Calculated properties

| crystal | space group | functional | result |
|---|---|---|---|
| Na2ErBiS4 | P2/m | r2SCAN shifted to the HSE06 gap | refractive index at 589 nm for light polarized nearly perpendicular to the ab plane 2.55; refractive index along the b axis at 589 nm 2.80; refractive index for 589 nm light polarised at an angle of 5° to the a-axis 2.81 |
| Ca2 O6 V1 Zr1 | C2/m | r2SCAN+U | electron DOS effective mass 2.5 m₀; effective DOS Nc (T = 300 K) 1e+20 per cm³; energy separation to the next conduction band of the same spin 0.13 eV; effective mass (holes) 10 m₀; effective hole mass for density of states calculations 18 m₀; effective density of states at the valence band edge at 300 K 2e+21 per cm³ |